Calculated properties

| Formula | Space group | Case | Theory | Remark | Result |
|---|---|---|---|---|---|
| Al$_3$Ga$_2$As$_3$Sb$_2$ | R3m | +2% (11-20) biaxial strain | DFT (PBEsol) | - | cell parameter a 4.202 Å; c 51.95 Å; theoretical density 4.390 g/cm³; mean NN distance 2.535 Å; d$_{min}$(As–first shell) 2.488 Å; maximum distance from As to its first-shell neighbors 2.556 Å |
| AuSb$_2$GaTe$_5$ | P3m1 | - | rVV10 | - | near-Fermi-level density of states (DOS, window half-width ≈ 0.4 eV) 0.438 states/eV per atom |
| GeSi$_7$ | R3m | -4.5% (0001) biaxial strain | GFN1-xTB (tight binding) | - | energy relative to the unstrained structure 54.65 meV per atom; average in-plane normal stress (+ tensile, − compressive) -9.241 GPa |
| Pb$_2$SbVO$_6$ | Amm2 | +0.75% (100) biaxial strain | DFT (PBE) | - | energy relative to the unstrained structure 0.297 meV per atom; average in-plane normal stress (+ tensile, − compressive) 0.321 GPa |
| Ba$_3$PBi | P6$_3$/mmc | - | PET-OMat-S (machine-learned potential) | - | average volume per atom 42.8 Å^3/atom |
| W$_2$CrCN$_2$ | Imm2 | - | MACE-MPA-0 (machine-learned potential) | not the ground state; without LO-TO splitting | ω$_{max}$(Γ) 602 cm^-1 |
| Al$_7$GaP$_8$ | Pm | -2% [010] uniaxial strain | optB88-vdW | - | effective mass of electrons 0.34 mₑ |
| C11b NbSi2 | I4/mmm | +0.5% biaxial strain in the (001) plane | PET-OMat-S (machine-learned potential) | without LO-TO splitting | ω$_{max}$(Γ) 328 cm^-1 |
| InGa3N4 | P3m1 | - | r2SCAN meta-GGA | - | average volume per atom 12.4 Å^3/atom |
| orthorhombic Ti2NbHfO8 | Cmmm | - | CHGNet 0.3.0 (machine-learned potential) | - | bulk modulus K 181 GPa |
| ZrHf$_3$O$_8$ | Amm2 | +3% [001] uniaxial strain | MACE-MPA-0 (machine-learned potential) | - | energy relative to the unstrained structure 7.374 meV per atom; uniaxial stress (tension positive) 6.539 GPa |
| FeNiPBr | - | two-dimensional crystal, -0.8% in-plane uniaxial strain perpendicular to the shortest lattice vector | DFT (PBEsol) | - | near-Fermi-level density of states (DOS, window half-width ≈ 0.2 eV) 0.626 states/eV per atom; energy relative to the unstrained structure 0.366 meV per atom; σ$_{2D}$ (uniaxial, tensile positive) -0.520 N/m |